Relaxed structures from a DFT study of these cases:
- pentakis(dimethylamido)tantalum adsorbed on a full inhibitor layer of aniline (bound by aniline → C6H6N* + ½ H2; 5.4 per nm²) on bare Cu(111)
- the reaction Ta(NMe2)5 → Ta(NMe2)4* + NMe2* (Ta(NMe2)5 = pentakis(dimethylamido)tantalum) at a full inhibitor layer of aniline (bound by aniline → C6H6N* + ½ H2; 5.4 per nm²) on bare Cu(111)
- the reaction [C6H5N]H* + Ta(NMe2)5 → [C6H5N]Ta(NMe2)4* + HNMe2 (Ta(NMe2)5 = pentakis(dimethylamido)tantalum) at a full inhibitor layer of aniline (bound by aniline → C6H6N* + ½ H2; 5.4 per nm²) on bare Cu(111)
- pentakis(dimethylamido)tantalum adsorbed on a full inhibitor layer of aniline (bound by aniline → C6H6N* + ½ H2; 5.4 per nm²), less one molecule per cell, on bare Cu(111)
- the reaction [C6H6N]* + Ta(NMe2)5 → NMe2* + [C6H6N]Ta(NMe2)4 (Ta(NMe2)5 = pentakis(dimethylamido)tantalum) at a full inhibitor layer of aniline (bound by aniline → C6H6N* + ½ H2; 5.4 per nm²), less one molecule per cell, on bare Cu(111)
- the reaction Ta(NMe2)5 → C10H29N5Ta* + H* (by C-H scission; Ta(NMe2)5 = pentakis(dimethylamido)tantalum) at a full inhibitor layer of aniline (bound by aniline → C6H6N* + ½ H2; 5.4 per nm²), less one molecule per cell, on bare Cu(111)

They can include metastable forms and reference structures, such as a clean host or a free molecule. Learned potentials proposed many of the starting structures, and made any amorphous part.

A slab (C52Cu108H72N12Ta), relaxed in r2SCAN+rVV10 with the first 54 atoms held:
245
Lattice="13.0813 0 0 -6.5407 11.3288 0 0 0 32.5" pbc="T T F"
Cu 2.907 0 6
Cu 7.267 0 6
Cu 11.628 0 6
Cu 0.727 1.259 6
Cu 5.087 1.259 6
Cu 9.448 1.259 6
Cu -1.454 2.518 6
Cu 2.907 2.518 6
Cu 7.267 2.518 6
Cu 0.727 3.776 6
Cu 5.087 3.776 6
Cu 9.448 3.776 6
Cu -1.454 5.035 6
Cu 2.907 5.035 6
Cu 7.267 5.035 6
Cu -3.634 6.294 6
Cu 0.727 6.294 6
Cu 5.087 6.294 6
Cu -1.454 7.553 6
Cu 2.907 7.553 6
Cu 7.267 7.553 6
Cu -3.634 8.811 6
Cu 0.727 8.811 6
Cu 5.087 8.811 6
Cu -5.814 10.07 6
Cu -1.453 10.07 6
Cu 2.907 10.07 6
Cu 1.454 0 8.056
Cu 5.814 0 8.056
Cu 10.174 0 8.056
Cu -0.727 1.259 8.056
Cu 3.634 1.259 8.056
Cu 7.994 1.259 8.056
Cu 1.454 2.518 8.056
Cu 5.814 2.518 8.056
Cu 10.174 2.518 8.056
Cu -0.727 3.776 8.056
Cu 3.634 3.776 8.056
Cu 7.994 3.776 8.056
Cu -2.907 5.035 8.056
Cu 1.454 5.035 8.056
Cu 5.814 5.035 8.056
Cu -0.727 6.294 8.056
Cu 3.634 6.294 8.056
Cu 7.994 6.294 8.056
Cu -2.907 7.553 8.056
Cu 1.454 7.553 8.056
Cu 5.814 7.553 8.056
Cu -5.087 8.811 8.056
Cu -0.727 8.811 8.056
Cu 3.634 8.811 8.056
Cu -2.907 10.07 8.056
Cu 1.454 10.07 8.056
Cu 5.814 10.07 8.056
Cu 6.538 1.204 10.098
Cu 10.895 1.224 10.069
Cu 2.174 1.275 10.109
Cu -0.005 2.481 10.1
Cu 4.351 2.495 10.085
Cu 8.712 2.511 10.062
Cu 2.171 3.773 10.102
Cu 6.489 3.751 10.099
Cu 10.903 3.758 10.068
Cu 4.315 4.999 10.13
Cu 8.729 5.035 10.091
Cu 0.007 5.055 10.086
Cu -2.213 6.289 10.109
Cu 2.184 6.31 10.136
Cu 6.551 6.28 10.091
Cu 4.355 7.535 10.092
Cu -2.184 8.794 10.082
Cu 2.172 8.791 10.11
Cu 4.386 10.023 10.089
Cu -4.365 10.052 10.114
Cu -6.522 11.311 10.104
Cu -2.222 11.301 10.123
Cu 2.15 11.317 10.071
Cu -4.36 7.559 10.159
Cu 0.028 7.552 10.164
Cu 6.526 8.741 10.18
Cu -0.026 10.044 10.151
Cu 7.26 4.937 12.049
Cu 5.106 6.223 12.048
Cu 2.944 10.133 12.009
Cu 2.802 0.083 12.149
Cu 5.105 1.21 12.068
Cu 9.453 1.267 12.077
Cu 7.284 2.468 12.061
Cu 11.599 2.484 12.099
Cu 2.948 2.58 12.14
Cu 0.67 3.741 12.059
Cu 9.465 3.732 12.09
Cu -1.479 5.001 12.067
Cu -1.43 7.509 12.084
Cu 7.229 9.992 12.101
Cu 5.088 11.315 12.091
Cu 0.674 1.275 12.229
Cu 5.108 3.735 12.242
Cu 2.792 5.094 12.178
Cu -3.603 6.261 12.236
Cu 2.984 7.593 12.177
Cu -3.591 8.822 12.177
Cu -1.499 10.045 12.163
Cu 0.728 11.325 12.249
Cu 0.691 6.312 12.257
Cu 7.296 7.415 12.295
Cu 0.791 8.827 12.259
Cu 5.129 8.76 12.295
N 1.842 0.768 13.808
N 3.957 3.273 13.806
N -2.622 9.628 13.796
H 8.246 4.116 13.861
N 1.612 5.765 13.918
N 8.496 6.812 13.898
N 3.967 8.206 13.851
N 0.737 10.156 13.864
H -0.595 4.189 13.968
H 5.362 5.848 14.047
H -3.074 10.519 14.009
H 9.497 0.357 14.1
H 3.358 4.048 14.096
H -5.339 9.497 14.051
H 2.261 1.623 14.165
H 6.19 1.78 14.227
H 3.507 9.055 14.177
H -0.189 9.876 14.182
H 2.258 6.473 14.26
H -1.527 7.193 14.307
H -4.282 7.715 14.256
C 1.165 0.158 14.875
C -0.143 4.377 14.946
C 8.389 4.552 14.858
C -5.692 10.125 14.873
C 4.373 2.65 15
C 0.994 5.193 15.037
C 8.485 5.94 14.998
C 5.029 6.288 14.994
C 4.324 7.495 15.009
C -2.28 9.085 15.043
C 1.489 10.397 15.023
C 2.614 11.233 15.034
C 5.552 1.907 15.104
C -1.716 7.813 15.188
H 8.419 2.624 15.775
H -1.652 3.246 15.948
C 8.475 3.693 15.942
H 6.546 8.466 15.926
C 6.745 9.529 15.948
C 0.805 0.91 16
H 1.029 1.967 16.02
H 2.716 3.439 16.11
C -0.752 3.839 16.071
H 5.931 4.708 16.12
H -2.942 10.837 16.116
C 9.807 0.227 16.216
H 10.676 0.874 16.179
C 3.62 2.846 16.166
C 5.369 5.632 16.169
C -2.524 9.839 16.206
C 5.976 1.425 16.334
C 1.495 5.444 16.327
C 8.631 6.439 16.303
C 3.976 8.019 16.262
H 3.457 8.962 16.305
H 0.221 9.191 16.275
C 1.071 9.86 16.254
H 6.915 0.897 16.4
H 2.371 6.072 16.44
C -1.435 7.304 16.446
H -1.04 6.304 16.533
H 8.712 7.51 16.456
C 0.153 0.318 17.066
C 6.386 10.29 17.053
C 8.639 4.202 17.225
C -0.231 4.082 17.338
C 4.045 2.361 17.392
C 8.71 5.582 17.39
C 5.015 6.166 17.404
C 4.318 7.368 17.437
C 1.705 10.207 17.436
C 2.806 11.062 17.432
C 5.233 1.647 17.487
C 0.898 4.889 17.451
C -2.221 9.33 17.459
C -1.68 8.055 17.59
H -0.114 0.928 17.921
H 5.87 9.833 17.889
H 8.709 3.533 18.075
H -0.713 3.673 18.219
H 3.449 2.564 18.275
H 5.293 5.653 18.317
H -2.403 9.944 18.333
H 5.586 1.275 18.442
H 1.321 5.104 18.427
H 8.843 6.005 18.379
H 4.031 7.814 18.384
H 1.337 9.793 18.369
H 3.313 11.321 18.353
H -1.455 7.645 18.568
H 2.142 0.676 18.775
H 7.935 8.273 18.979
H 6.226 8.195 19.426
H -4.468 10.347 19.359
H 11.914 1.476 19.56
C 2.186 0.05 19.675
C 7.238 8.075 19.81
H 1.077 2.422 19.907
H 3.159 9.035 19.996
H 3.191 0.184 20.108
H 10.218 1.498 20.076
H 7.373 7.019 20.092
C 11.257 1.647 20.412
N 1.158 0.424 20.633
H 3.345 10.68 20.623
H 11.338 2.708 20.699
H -3.499 8.824 20.702
C 1.245 1.862 20.84
H 4.52 7.264 20.787
N 7.474 8.951 20.934
C 3.415 9.628 20.887
H 2.253 2.132 21.189
N 4.74 9.298 21.377
N 11.601 0.772 21.506
C -4.278 8.718 21.471
H 0.523 2.199 21.582
H 2.646 9.406 21.642
Ta 6.368 10.53 21.587
C 4.769 7.873 21.669
H -4.197 7.696 21.87
H 5.75 7.565 22.028
H 9.642 0.83 22.332
H -4.051 9.418 22.277
H 4.022 7.631 22.439
C 10.692 0.992 22.617
H 10.769 2.027 22.983
H 1.657 0.831 23.339
H 10.918 0.322 23.448
N 6.857 10.551 23.498
H 5.602 8.949 24.02
C 1.255 0.153 24.091
C 6.327 9.622 24.477
H -4.443 10.949 24.555
H 0.773 0.754 24.875
H 7.128 9.016 24.921
H 5.825 10.158 25.295

A slab (C52Cu108H72N12Ta), relaxed in r2SCAN+rVV10 with the first 54 atoms held:
245
Lattice="13.0813 0 0 -6.5407 11.3288 0 0 0 32.5" pbc="T T F"
Cu 2.907 0 6
Cu 7.267 0 6
Cu 11.628 0 6
Cu 0.727 1.259 6
Cu 5.087 1.259 6
Cu 9.448 1.259 6
Cu -1.454 2.518 6
Cu 2.907 2.518 6
Cu 7.267 2.518 6
Cu 0.727 3.776 6
Cu 5.087 3.776 6
Cu 9.448 3.776 6
Cu -1.454 5.035 6
Cu 2.907 5.035 6
Cu 7.267 5.035 6
Cu -3.634 6.294 6
Cu 0.727 6.294 6
Cu 5.087 6.294 6
Cu -1.454 7.553 6
Cu 2.907 7.553 6
Cu 7.267 7.553 6
Cu -3.634 8.811 6
Cu 0.727 8.811 6
Cu 5.087 8.811 6
Cu -5.814 10.07 6
Cu -1.453 10.07 6
Cu 2.907 10.07 6
Cu 1.454 0 8.056
Cu 5.814 0 8.056
Cu 10.174 0 8.056
Cu -0.727 1.259 8.056
Cu 3.634 1.259 8.056
Cu 7.994 1.259 8.056
Cu 1.454 2.518 8.056
Cu 5.814 2.518 8.056
Cu 10.174 2.518 8.056
Cu -0.727 3.776 8.056
Cu 3.634 3.776 8.056
Cu 7.994 3.776 8.056
Cu -2.907 5.035 8.056
Cu 1.454 5.035 8.056
Cu 5.814 5.035 8.056
Cu -0.727 6.294 8.056
Cu 3.634 6.294 8.056
Cu 7.994 6.294 8.056
Cu -2.907 7.553 8.056
Cu 1.454 7.553 8.056
Cu 5.814 7.553 8.056
Cu -5.087 8.811 8.056
Cu -0.727 8.811 8.056
Cu 3.634 8.811 8.056
Cu -2.907 10.07 8.056
Cu 1.454 10.07 8.056
Cu 5.814 10.07 8.056
Cu 6.534 1.209 10.097
Cu 10.891 1.231 10.074
Cu 2.174 1.279 10.138
Cu -0.003 2.474 10.11
Cu 4.347 2.5 10.087
Cu 8.712 2.514 10.066
Cu 6.49 3.748 10.096
Cu 2.176 3.777 10.111
Cu 10.905 3.753 10.072
Cu 4.321 5.001 10.137
Cu 8.729 5.029 10.093
Cu 0.004 5.056 10.093
Cu -2.219 6.28 10.107
Cu 2.188 6.315 10.132
Cu 6.551 6.279 10.089
Cu 0.029 7.55 10.149
Cu 4.361 7.537 10.086
Cu -2.186 8.79 10.079
Cu 2.175 8.799 10.095
Cu -0.032 10.047 10.142
Cu 4.386 10.033 10.079
Cu -4.355 10.057 10.113
Cu -6.524 11.318 10.099
Cu -2.225 11.303 10.127
Cu 2.145 11.327 10.071
Cu -4.359 7.553 10.16
Cu 6.534 8.745 10.166
Cu 7.257 4.94 12.04
Cu 2.928 10.158 11.998
Cu 11.621 0.003 12.091
Cu 5.1 1.215 12.064
Cu 9.45 1.268 12.098
Cu 7.286 2.46 12.065
Cu 11.598 2.488 12.118
Cu 0.673 3.738 12.053
Cu 9.463 3.728 12.102
Cu -1.481 4.985 12.083
Cu 5.11 6.236 12.057
Cu -1.431 7.489 12.059
Cu 7.25 10.011 12.073
Cu 2.816 0.087 12.192
Cu 2.964 2.601 12.169
Cu 2.819 5.125 12.184
Cu 9.447 6.239 12.249
Cu 3.006 7.632 12.156
Cu -3.609 8.81 12.178
Cu 0.794 8.811 12.211
Cu 5.14 8.8 12.246
Cu -1.523 10.031 12.158
Cu 0.71 11.321 12.242
Cu 0.666 1.244 12.273
Cu 5.12 3.734 12.251
Cu 0.697 6.292 12.258
Cu 7.276 7.432 12.293
N 3.967 3.312 13.838
N 3.932 8.436 13.805
N -2.607 9.478 13.81
N 0.68 10.12 13.818
N 1.814 0.791 13.859
H 7.551 4.197 13.87
N 1.826 5.852 13.864
N 8.388 6.797 13.892
H 0.354 3.576 14.045
H -1.644 6.928 13.999
H 3.484 4.171 14.101
H 3.45 9.3 14.054
H -0.228 9.73 14.074
H 7.157 9.685 14.079
H -3.031 10.347 14.131
H 5.395 1.007 14.204
H 2.261 1.657 14.153
H 5.23 6.069 14.242
H 2.324 6.688 14.162
H -4.348 7.68 14.265
H 8.924 0.808 14.388
C 7.877 4.584 14.844
C -1.724 7.475 14.945
C 1.477 0.103 15.035
C 4.369 2.719 15.047
C 0.598 4.054 14.999
C 1.351 5.233 15.027
C 8.281 5.916 14.978
C 4.349 7.886 15.029
C -2.234 8.778 14.971
C -5.651 10.164 15.027
C 1.324 10.377 15.043
C 5.095 1.527 15.118
C 4.99 6.65 15.138
C 8.702 0.155 15.233
H 7.513 2.689 15.762
C 7.843 3.708 15.918
H -1.08 5.77 16.049
H 0.41 8.692 16.019
H -0.486 2.572 16.092
C -1.404 6.799 16.11
H 3.683 9.595 16.136
C 0.109 3.476 16.16
H 3.451 4.258 16.23
H 6.774 8.474 16.154
C 4.109 8.605 16.208
C -2.401 9.378 16.228
C 7.199 9.467 16.201
C 1.024 9.575 16.157
C 1.783 0.668 16.284
C 5.474 1.001 16.346
H 2.239 1.649 16.324
C 4.025 3.342 16.257
C 1.631 5.796 16.286
C 8.61 6.347 16.273
H 2.222 6.705 16.342
H -2.818 10.375 16.284
H 6.041 0.084 16.377
H 5.862 5.2 16.439
C 5.35 6.148 16.381
H -4.169 7.376 16.426
C 9.16 0.49 16.502
H 9.779 1.372 16.625
C 8.199 4.147 17.189
C -1.539 7.421 17.346
C 0.385 4.049 17.397
C 1.162 5.204 17.448
C 8.574 5.477 17.352
C 4.429 8.082 17.449
C -2.043 8.715 17.392
C 1.455 9.933 17.423
C -5.561 10.033 17.431
C 5.143 1.639 17.535
C 4.412 2.82 17.479
C 5.054 6.845 17.548
C -5.005 11.306 17.46
C 2.245 11.065 17.61
H 8.166 3.466 18.031
H -0.008 3.604 18.302
H 8.85 5.852 18.333
H -1.282 6.888 18.253
H 4.206 8.666 18.335
H -2.173 9.22 18.341
H 1.175 9.314 18.269
H 7.339 9.482 18.345
H 1.801 0.441 18.406
H 4.138 3.348 18.386
H 1.396 5.662 18.403
H 5.46 1.22 18.483
H 5.331 6.433 18.511
H 9.114 0.023 18.602
H 11.66 0.105 18.579
H -0.317 1.376 19.11
C 11.872 0.816 19.391
H 11.021 1.516 19.442
H 1.789 3.012 19.565
H -2.696 10.836 19.756
H 5.785 9.079 19.909
H 7.05 7.848 20.043
H -3.944 9.602 19.99
H 2.892 1.79 20.205
H 3.908 10.129 20.35
C 2.156 2.541 20.487
C -3.214 10.223 20.513
H -0.347 3.376 20.574
C 6.34 8.468 20.616
N 12.067 0.147 20.659
H -2.456 9.561 20.961
H 2.666 3.329 21.065
H 5.641 7.77 21.104
C 4.298 10.842 21.093
N 1.076 1.943 21.242
H 10.053 0.266 21.257
C 0.05 2.94 21.503
N -3.855 11.041 21.512
N 7.026 9.297 21.58
H 4.345 1.035 21.671
Ta -5.848 11.327 21.741
H -4.469 7.913 21.845
H 4.444 10.295 22.026
H -0.787 2.506 22.052
H 0.457 3.771 22.098
C 3.665 0.435 22.295
C 7.858 8.461 22.429
H -2.251 11.064 22.87
H 3.181 1.113 23
H 7.248 7.71 22.953
H -4.701 9.057 23.179
N 0.279 0.216 23.67
H 1.207 2.091 23.88
H 5.806 9.714 23.876
C 0.669 1.359 24.479
C 6.066 10.59 24.467
H 5.14 11.041 24.849
H -0.212 1.851 24.914
H 1.314 1.046 25.311
H 6.652 10.259 25.335

A slab (C42Cu108H42N7), relaxed in r2SCAN+rVV10 with the first 54 atoms held:
199
Lattice="13.0813 0 0 -6.5407 11.3288 0 0 0 27.5" pbc="T T F"
Cu 2.907 0 6
Cu 7.267 0 6
Cu 11.628 0 6
Cu 0.727 1.259 6
Cu 5.087 1.259 6
Cu 9.448 1.259 6
Cu -1.454 2.518 6
Cu 2.907 2.518 6
Cu 7.267 2.518 6
Cu 0.727 3.776 6
Cu 5.087 3.776 6
Cu 9.448 3.776 6
Cu -1.454 5.035 6
Cu 2.907 5.035 6
Cu 7.267 5.035 6
Cu -3.634 6.294 6
Cu 0.727 6.294 6
Cu 5.087 6.294 6
Cu -1.454 7.553 6
Cu 2.907 7.553 6
Cu 7.267 7.553 6
Cu -3.634 8.811 6
Cu 0.727 8.811 6
Cu 5.087 8.811 6
Cu -5.814 10.07 6
Cu -1.453 10.07 6
Cu 2.907 10.07 6
Cu 1.454 0 8.055
Cu 5.814 0 8.055
Cu 10.174 0 8.055
Cu -0.727 1.259 8.055
Cu 3.634 1.259 8.055
Cu 7.994 1.259 8.055
Cu 1.454 2.518 8.055
Cu 5.814 2.518 8.055
Cu 10.174 2.518 8.055
Cu -0.727 3.776 8.055
Cu 3.634 3.776 8.055
Cu 7.994 3.776 8.055
Cu -2.907 5.035 8.055
Cu 1.454 5.035 8.055
Cu 5.814 5.035 8.055
Cu -0.727 6.294 8.055
Cu 3.634 6.294 8.055
Cu 7.994 6.294 8.055
Cu -2.907 7.553 8.055
Cu 1.454 7.553 8.055
Cu 5.814 7.553 8.055
Cu -5.087 8.811 8.055
Cu -0.727 8.811 8.055
Cu 3.634 8.811 8.055
Cu -2.907 10.07 8.055
Cu 1.454 10.07 8.055
Cu 5.814 10.07 8.055
Cu 6.543 1.216 10.108
Cu 10.887 1.238 10.052
Cu 2.181 1.272 10.137
Cu -0.003 2.484 10.09
Cu 4.353 2.495 10.091
Cu 8.732 2.544 10.09
Cu 6.495 3.749 10.103
Cu -2.158 3.786 10.099
Cu 2.169 3.768 10.093
Cu 4.319 4.997 10.127
Cu 8.729 5.021 10.082
Cu -0.021 5.055 10.126
Cu -2.188 6.256 10.123
Cu 2.177 6.307 10.111
Cu 6.54 6.274 10.055
Cu 4.352 7.536 10.086
Cu -2.192 8.792 10.097
Cu 2.157 8.796 10.101
Cu 6.503 8.785 10.105
Cu -4.353 10.045 10.122
Cu 4.368 10.038 10.077
Cu -6.52 11.324 10.089
Cu -2.226 11.291 10.146
Cu 2.134 11.325 10.064
Cu -4.331 7.535 10.152
Cu 0.02 7.546 10.157
Cu -0.047 10.057 10.181
Cu 0.686 3.71 12.027
Cu 5.11 6.23 12.045
Cu -1.443 7.499 12.049
Cu 2.914 10.142 11.993
Cu 5.104 1.199 12.066
Cu 9.448 1.269 12.054
Cu 11.611 2.444 12.053
Cu 7.278 2.491 12.082
Cu 9.489 3.729 12.134
Cu 7.239 4.99 12.054
Cu 2.816 5.088 12.132
Cu 7.244 7.514 12.084
Cu 7.224 9.997 12.067
Cu 5.079 11.312 12.067
Cu 2.789 0.039 12.191
Cu 2.976 2.587 12.162
Cu 0.734 6.333 12.214
Cu 9.377 6.257 12.199
Cu 2.974 7.596 12.151
Cu 0.765 8.86 12.248
Cu -1.576 10.011 12.234
Cu 7.262 0.015 12.284
Cu 0.667 1.244 12.251
Cu 5.133 3.735 12.262
Cu -3.66 8.726 12.267
Cu 5.088 8.801 12.258
N 9.856 4.916 13.641
H -0.543 4.205 13.692
N 3.94 3.304 13.843
H -2.298 5.324 13.758
N 3.929 8.261 13.836
N 1.781 0.771 13.854
N 1.66 5.704 13.892
N -2.606 9.465 13.934
H 9.8 0.146 13.989
H 5.955 6.474 14.006
N 0.831 10.306 13.974
H 4.735 0.737 14.113
H 2.273 1.623 14.117
H 3.544 4.197 14.13
H -0.549 7.732 14.17
H 3.344 9.027 14.163
H 7.043 9.721 14.197
H -3.256 10.192 14.229
H 2.333 6.357 14.289
H -0.092 10.048 14.313
H 8.596 2.708 14.421
C -0.117 4.258 14.7
C 9.3 4.679 14.9
C 1.066 4.99 14.908
C 1.292 0.224 15.044
C 4.756 1.324 15.034
C 4.377 2.668 15.01
C 5.452 6.695 14.953
C 4.39 7.607 14.981
C 2.889 11.191 14.978
C -1.132 7.889 15.08
C -2.22 8.773 15.066
C -5.892 10.31 15.108
C 1.628 10.581 15.086
C 8.691 3.455 15.206
H -1.666 3.024 15.539
H -3.525 6.687 15.654
C -0.813 3.659 15.755
H 11.207 0.562 15.938
C 9.389 5.649 15.931
H 6.753 5.408 16.039
C 10.224 0.125 16.084
C 5.944 6.12 16.112
C 5.078 0.696 16.224
H 1.98 1.886 16.232
C 4.393 3.361 16.23
H 4.145 4.41 16.231
C 1.575 5.022 16.232
C 3.812 7.882 16.233
H -1.233 10.973 16.212
C 1.478 0.923 16.252
H 0.282 6.82 16.271
C -0.685 7.304 16.267
H 2.979 8.572 16.287
H 6.297 8.808 16.335
C -2.881 8.995 16.308
H -3.714 9.686 16.336
C 6.768 9.78 16.319
H 2.484 5.58 16.423
C 1.208 10.252 16.392
C 8.286 3.151 16.499
H 0.269 9.732 16.53
Cu -1.738 5.425 16.632
H 7.839 2.183 16.696
C -0.351 3.81 17.084
C 9.003 5.318 17.246
C 0.883 4.462 17.284
C 5.072 1.387 17.43
C 4.737 2.736 17.417
C 5.397 6.441 17.352
C 4.32 7.321 17.397
C 3.233 11.152 17.365
C 1.05 0.392 17.459
C 8.478 4.06 17.537
C -1.366 7.512 17.481
C -2.471 8.383 17.472
C 6.963 10.478 17.506
C 1.984 10.554 17.502
H -0.827 3.261 17.888
H 9.027 6.09 18.008
H 10.394 0.03 18.229
H 4.74 3.315 18.335
H 1.291 4.537 18.287
H 5.797 5.998 18.257
H 3.866 7.586 18.346
H 5.323 0.879 18.354
H 1.222 0.955 18.37
H -0.94 7.163 18.416
H -3.002 8.599 18.392
H 6.63 10.056 18.447
H 8.181 3.81 18.548
H 1.611 10.29 18.487

A slab (C52Cu108H72N12Ta), relaxed in r2SCAN+rVV10 with the first 54 atoms held:
245
Lattice="13.0813 0 0 -6.5407 11.3288 0 0 0 32.5" pbc="T T F"
Cu 2.907 0 6
Cu 7.267 0 6
Cu 11.628 0 6
Cu 0.727 1.259 6
Cu 5.087 1.259 6
Cu 9.448 1.259 6
Cu -1.454 2.518 6
Cu 2.907 2.518 6
Cu 7.267 2.518 6
Cu 0.727 3.776 6
Cu 5.087 3.776 6
Cu 9.448 3.776 6
Cu -1.454 5.035 6
Cu 2.907 5.035 6
Cu 7.267 5.035 6
Cu -3.634 6.294 6
Cu 0.727 6.294 6
Cu 5.087 6.294 6
Cu -1.454 7.553 6
Cu 2.907 7.553 6
Cu 7.267 7.553 6
Cu -3.634 8.811 6
Cu 0.727 8.811 6
Cu 5.087 8.811 6
Cu -5.814 10.07 6
Cu -1.453 10.07 6
Cu 2.907 10.07 6
Cu 1.454 0 8.056
Cu 5.814 0 8.056
Cu 10.174 0 8.056
Cu -0.727 1.259 8.056
Cu 3.634 1.259 8.056
Cu 7.994 1.259 8.056
Cu 1.454 2.518 8.056
Cu 5.814 2.518 8.056
Cu 10.174 2.518 8.056
Cu -0.727 3.776 8.056
Cu 3.634 3.776 8.056
Cu 7.994 3.776 8.056
Cu -2.907 5.035 8.056
Cu 1.454 5.035 8.056
Cu 5.814 5.035 8.056
Cu -0.727 6.294 8.056
Cu 3.634 6.294 8.056
Cu 7.994 6.294 8.056
Cu -2.907 7.553 8.056
Cu 1.454 7.553 8.056
Cu 5.814 7.553 8.056
Cu -5.087 8.811 8.056
Cu -0.727 8.811 8.056
Cu 3.634 8.811 8.056
Cu -2.907 10.07 8.056
Cu 1.454 10.07 8.056
Cu 5.814 10.07 8.056
Cu 10.89 1.232 10.048
Cu 6.542 1.223 10.104
Cu 0.007 2.482 10.099
Cu 4.347 2.501 10.092
Cu 8.738 2.549 10.092
Cu -2.153 3.779 10.107
Cu 2.157 3.77 10.128
Cu 6.494 3.753 10.101
Cu -0.011 5.046 10.131
Cu 4.316 4.996 10.13
Cu 8.732 5.016 10.082
Cu -2.185 6.248 10.128
Cu 2.181 6.309 10.092
Cu 6.541 6.272 10.054
Cu -4.33 7.533 10.149
Cu 4.355 7.533 10.084
Cu 0.007 7.557 10.127
Cu -2.196 8.795 10.09
Cu 2.153 8.798 10.096
Cu 6.506 8.784 10.108
Cu -4.353 10.044 10.128
Cu 4.367 10.034 10.071
Cu -6.516 11.324 10.095
Cu -2.228 11.294 10.143
Cu 2.13 11.328 10.061
Cu 2.182 1.273 10.153
Cu -0.053 10.065 10.171
Cu 9.444 1.267 12.048
Cu 11.608 2.399 12.044
Cu 5.119 6.232 12.049
Cu -1.452 7.505 12.04
Cu 2.911 10.149 11.986
Cu 5.1 1.205 12.058
Cu 7.281 2.497 12.073
Cu 0.67 3.674 12.09
Cu 7.246 4.992 12.058
Cu 2.821 5.121 12.139
Cu 0.755 6.42 12.142
Cu 7.252 7.504 12.086
Cu 2.98 7.619 12.137
Cu 7.236 9.984 12.076
Cu 5.08 11.293 12.064
Cu 2.804 0.034 12.204
Cu 2.985 2.594 12.187
Cu 9.502 3.744 12.152
Cu 9.387 6.231 12.188
Cu 0.754 8.89 12.228
Cu -1.578 10.011 12.226
Cu 7.254 0.024 12.281
Cu 0.68 1.201 12.281
Cu 5.14 3.74 12.26
Cu -3.661 8.703 12.274
Cu 5.094 8.799 12.253
H -0.681 4.633 13.29
N 9.824 4.82 13.77
N 1.644 5.785 13.796
N 3.909 8.298 13.826
N 1.765 0.728 13.91
N 3.99 3.312 13.873
H -2.451 5.426 13.922
N -2.606 9.409 13.905
H 9.707 0.229 14.01
N 0.774 10.331 13.983
H 4.845 0.759 14.119
H 6.055 6.695 14.061
H 3.3 9.049 14.147
H 2.295 1.555 14.176
C -0.161 4.219 14.164
H 3.607 4.212 14.155
H -0.595 7.597 14.175
H 6.643 9.916 14.224
H -3.243 10.146 14.205
H 8.292 2.717 14.296
H 2.238 6.406 14.34
H -0.137 10.021 14.309
H 11.368 2.792 14.589
C 0.997 4.881 14.618
C 4.405 2.666 15.036
C -0.81 3.268 14.959
C 9.249 4.535 14.974
C 5.461 6.796 14.972
C 4.316 7.603 14.962
C 2.816 11.23 14.992
C 1.332 0.139 15.102
C 4.801 1.324 15.053
C 8.426 3.389 15.142
C -1.15 7.816 15.091
C -2.23 8.715 15.055
C 1.568 10.589 15.091
C 7.022 10.354 15.151
H 11.137 0.579 15.945
C 1.442 4.594 15.921
H -2.981 6.224 16.005
C 10.162 0.127 16.094
C 9.479 5.346 16.107
H 6.818 5.616 16.093
C 5.921 6.215 16.138
C 5.045 0.664 16.244
C -0.325 2.964 16.215
C 3.609 7.736 16.171
H 2.708 8.337 16.189
H -1.269 10.94 16.221
C 1.769 0.665 16.333
H 2.424 1.525 16.328
C 7.835 3.092 16.342
C 4.375 3.335 16.273
H 4.148 4.39 16.286
H 2.288 5.143 16.315
H 0.155 6.619 16.287
C -0.705 7.275 16.292
C -2.9 8.959 16.272
H -3.759 9.617 16.274
H 7.208 2.212 16.426
H 5.962 8.952 16.366
C 6.625 9.805 16.364
C 1.17 10.202 16.391
H 0.245 9.656 16.52
C 0.795 3.65 16.695
H -0.803 2.199 16.812
C 8.849 5.086 17.309
C 5.254 6.411 17.345
C 4.083 7.164 17.344
C 3.205 11.081 17.368
C 1.371 0.116 17.54
C 4.946 1.32 17.467
C 4.627 2.674 17.465
C 8.011 3.938 17.47
C -1.331 7.587 17.494
C -2.449 8.421 17.465
C 1.968 10.451 17.496
C 7.061 10.343 17.571
H 1.185 3.425 17.683
H 8.922 5.831 18.095
H 3.86 11.228 18.219
H 7.265 3.912 18.261
H 5.627 5.962 18.259
H 3.529 7.322 18.265
H 5.1 0.775 18.391
H 4.562 3.231 18.397
H -0.952 7.188 18.427
H -2.979 8.671 18.38
H 1.742 0.554 18.462
Cu 9.589 3.386 18.539
H -0.875 4.343 18.465
H 6.743 9.903 18.51
H 1.622 10.108 18.466
H -0.773 1.985 18.813
H 7.593 1.144 18.904
C -1.287 4.465 19.471
H -1.9 5.362 19.47
C 11.839 2.096 19.794
H 7.694 6.312 19.764
C 7.385 1.46 19.932
H 6.872 2.423 19.892
N 10.988 3.294 19.862
H 11.255 1.199 19.99
H -0.434 4.622 20.149
H 2.879 11.001 20.239
H 6.691 0.733 20.375
H 6.978 4.826 20.41
H -0.437 2.151 20.538
H -3.061 6.941 20.547
C 7.648 5.656 20.642
N 8.599 1.558 20.722
N 8.96 5.17 21.018
C 9.117 0.259 21.114
Ta 9.364 3.251 21.395
C -3.237 6.257 21.389
H 7.195 6.232 21.461
H -2.268 5.884 21.725
H 1.812 11.008 21.652
H 9.986 0.366 21.767
H -0.748 4.009 21.925
H -3.672 6.853 22.206
H 7.013 1.368 22.506
N 10.739 2.95 22.802
N 7.841 3.285 22.762
C -0.989 3.469 22.836
H -0.254 2.664 22.961
C 6.934 2.229 23.163
H 5.891 2.58 23.151
H 8.35 5.217 23.435
H -0.864 4.157 23.684
C 7.686 4.392 23.69
H 6.653 4.767 23.699
H 9.449 1.828 24.042
C 10.451 2.253 24.047
H 11.17 1.436 24.197
H 7.135 1.894 24.194
H 7.918 4.077 24.718
H 10.538 2.928 24.909
